Formula	Space group	Case	Theory	Remark	Result
amorphous HfO2 on amorphous InGaZn4O7	-	O atom (bonded to 3 Zn at 1.98 to 2.01 Å and 1 In at 2.22 Å; 3.4 Å from the defect's centre; 3.3 Å into the amorphous InGaZn4O7 from the interface) at an O vacancy with added N (charge -1; 0.9 Å into the amorphous InGaZn4O7 from the interface) in a stack	r2SCAN ΔSCF on HSE06 geometries	atoms' shifts narrowly missed their lab check; one small model of the interface	ΔEB(O 1s) referenced to the average line position inside the a-InGaZn4O7 layer without the defect -0.24 eV
non-crystalline In–Ga–Zn oxide with [In]:[Ga]:[Zn] = 1:4:1	-	O atom (neighbours Ga at 1.81 Å (which has 4 O), Zn at 1.94 Å (4 O), In at 2.01 Å (5 O)), defect-free, quenched sample 3	LAK ΔSCF on r2SCAN geometries	not checked against measurements; a learned potential made the glass	oxygen 1s core-level binding energy minus its mean value in the film without defects -0.50 eV
SiO2 on (110)-oriented Si	-	added O atom (bonded to 2 Si at 1.61 to 1.62 Å with an angle of 162°; 2.0 Å into the Si from the interface) at interstitial O (charge 0; 2.0 Å into the Si from the interface) in a stack	r2SCAN ΔSCF on HSE06 geometries	atoms' shifts narrowly missed their lab check; one small model of the interface; includes this model's interface dipole	ΔEB(O 1s) referenced to the average line position inside the a-SiO2 layer without the defect -1.38 eV
fluorinated bixbyite Y2O3(111) at a bridging F coverage of 3.1 nm⁻²	-	O atom (in C2H3O2; bonded to C, and to 2 Y of the surface) of reacted acetic acid (split into C2H3O2 (on Y) and H (on O)), coverage 0.52 per nm²	r2SCAN ΔSCF on r2SCAN+rVV10 geometries	not checked against measurements; other products may be lower	O 1s BE shift (reference: O attached to C in AcOH vapor) -1.54 eV; initial-state component of the O 1s binding energy shift with respect to O bound to C in gaseous AcOH 0.21 eV; final-state contribution to the O 1s core-level shift relative to O bonded to C in gas-phase AcOH -1.75 eV
monoclinic HfO2	P21/c	N on O's site next to Ti on Hf's site, charge +3, on the O site with 3 Hf at 2.04 to 2.14 Å, atom: O with 1 N at 1.46 Å, 1 Ti at 1.97 Å and 2 Hf at 2.40 to 2.75 Å, 1.5 Å from the defect	r2SCAN ΔSCF	such values missed their lab check	O 1s core-level shift relative to the same site in the perfect crystal 2.97 eV; O 1s binding energy minus its site-averaged value in the defect-free lattice 2.73 eV; initial-state O 1s binding-energy shift with respect to the corresponding site in the pristine crystal 3.13 eV; core-hole screening component of the oxygen 1s XPS chemical shift vs. the same crystallographic site in the defect-free crystal -0.16 eV
zircon-type ZrSiO4	-	vacancy–P defect pair (V_O–P_Si), charge +1, atom: O with 1 P at 1.60 Å and 2 Zr at 2.28 Å, 1.6 Å from the defect	HSE06 ΔSCF on r2SCAN geometries	such values missed their lab check	O 1s BE shift vs. pristine crystal 0.60 eV
amorphous indium zinc oxide with an atomic In:Zn ratio of 2:1	-	O atom (of a hydroxyl; neighbours In at 2.18 Å (which has 5 O), In at 2.22 Å (4 O), In at 2.59 Å (6 O); H at 0.991 Å; 0.99 Å from the defect) at an O vacancy holding two H (charge +2; as one H on metal and a hydroxyl; the missing O was bonded to 4 In; nearest metals In at 1.9 Å, In at 2.4 Å, In at 2.5 Å, In at 2.9 Å and Zn at 3.5 Å)	r2SCAN ΔSCF	a learned potential made the glass; without the cell's charged background, about 0.2 eV higher per unit of positive charge	oxygen 1s core-level binding energy minus its mean value in the film without defects 1.41 eV
o-Hf0.5Zr0.5O2(100) on a-SiO2	-	O atom (bonded to 1 Si at 1.58 Å and 1 Hf at 2.06 Å with an angle of 98°; 5.4 Å from the defect's centre; 0.6 Å into the amorphous SiO2 from the interface) at an O vacancy with added H (charge -1; 0.3 Å into the amorphous SiO2 from the interface) in a stack	r2SCAN ΔSCF on HSE06 geometries	atoms' shifts narrowly missed their lab check; one small model of the interface; the alloy is an ordered stand-in; atoms move off their sites; includes this model's interface dipole	O 1s binding-energy shift relative to the defect-free orthorhombic Hf0.5Zr0.5O2 mean line -0.31 eV
hydroxylated wurtzite ZnO(0001) with a bridging OH density of 5.6 × 10¹⁴ cm⁻²	-	O atom (bonded to C, and to Zn of the surface; accepting an H bond from O; one of 2 alike) of intact adsorbed CO2, coverage 0.92 per nm²	PBEsol ΔSCF on r2SCAN+rVV10 geometries	not checked against measurements; the slab has an unscreened polarization field; a bond of the surface opens	O 1s BE shift (reference: O attached to C in CO2 vapor) -6.94 eV
monoclinic HfO2(001) on amorphous SiO2	-	O atom (bonded to 4 Hf at 2.09 to 2.26 Å; 2.1 Å from the defect's centre; 5.2 Å into the monoclinic HfO2 from the interface) at interstitial H (charge -1; 4.5 Å into the monoclinic HfO2 from the interface) in a stack	HSE06 ΔSCF	atoms' shifts narrowly missed their lab check; one small model of the interface	O 1s XPS chemical shift from the mean line inside the monoclinic HfO2 layer of the defect-free stack -0.30 eV
SiO2 on 4H-SiC(11-20)	-	O atom (bonded to 1 C at 1.48 Å and 1 Si at 1.70 Å with an angle of 119°; 2.6 Å from the defect's centre; 0.9 Å into the amorphous SiO2 from the interface) at an O vacancy (charge 0; 3.1 Å into the amorphous SiO2 from the interface) in a stack	HSE06 ΔSCF	atoms' shifts narrowly missed their lab check; one small model of the interface	ΔEB(O 1s) referenced to the average line position inside the a-SiO2 layer without the defect -0.84 eV
amorphous Al2O3 between W(110) electrodes with 6.2 more O per nm²	-	O atom (bonded to 1 Si at 1.66 Å and 3 Al at 1.96 to 2.05 Å; bonded to the added Si; 3.2 Å into the amorphous Al2O3 from the electrode's outer plane) at Si on Al's site (3.1 Å into the amorphous Al2O3 from the electrode's outer plane) in a stack	LAK ΔSCF on r2SCAN geometries	atoms' shifts narrowly missed their lab check; one small model of the interface; the stack has a lower, rebuilt form; includes a wider rearrangement of the stack; the shift's zero is unsure by a few tenths of an eV	shift in the oxygen 1s core-electron binding energy from its mean between 3 and 5.5 Å from the metal in defect-free amorphous Al2O3 1.08 eV
α-cristobalite SiO2(101) with 4.9 Q³ silanols/nm²	-	O atom (in C10H10LaO3; bonded to 2 O) of the adsorbed product of the step O-La(C5H5)2* + O3 → O-La(C5H5)(C5H5O3)* (earlier: LaCp3 binds at O-H and loses Cp as CpH), coverage 0.61 per nm²	r2SCAN ΔSCF on r2SCAN+rVV10 geometries	not checked against measurements; the product may have lower forms; less sure, as electrons probably drifted into a level that the hole pulls down	core-level O 1s binding-energy shift relative to O bonded to 2 O in gaseous O3 -7.90 eV; ΔEFS, final-state contribution to the O 1s BE shift relative to O bonded to 2 O in gaseous O3 -2.59 eV
non-crystalline Al2O3 layer over a non-crystalline InGaZn4O7 underlayer	-	O atom (bonded to 2 Ga at 1.89 to 1.99 Å, 1 Al at 1.93 Å and 1 Zn at 2.16 Å; 3.0 Å from the defect's centre; 0.9 Å into the amorphous InGaZn4O7 from the interface) at an O vacancy with added F (charge +1; 0.3 Å into the amorphous Al2O3 from the interface) in a stack	HSE06 ΔSCF	atoms' shifts narrowly missed their lab check; one small model of the interface	O 1s CLS vs. the same atom with the defect absent 0.77 eV
non-crystalline HfO2 confined between the (001) faces of two Ti3AlC electrodes	-	O atom (bonded to 1 Ti at 2.04 Å and 2 Hf at 2.04 to 2.08 Å; 2.4 Å from the defect's centre; 2.2 Å into the amorphous HfO2 from the electrode's outer plane) at interstitial H (0.9 Å outside the electrode's outer plane) in a stack	LAK ΔSCF on r2SCAN geometries	atoms' shifts narrowly missed their lab check; one small model of the interface; the stack's own moments are left out; the shift's zero is unsure by a few tenths of an eV	shift in the oxygen 1s core-electron binding energy from its mean between 3 and 5.5 Å from the metal in defect-free amorphous HfO2 -0.34 eV
SiO2 on Si0.75Ge0.25(110) biaxially strained to the Si lattice constant	-	O atom (bonded to 2 Si at 1.59 to 1.72 Å with an angle of 133°; 2.3 Å from the defect's centre; 1.2 Å into the amorphous SiO2 from the interface) at interstitial H (charge -1; 0.1 Å into the Si0.75Ge0.25 from the interface) in a stack	HSE06 ΔSCF	atoms' shifts narrowly missed their lab check; one small model of the interface	O 1s CLS vs. the same atom with the defect absent -1.31 eV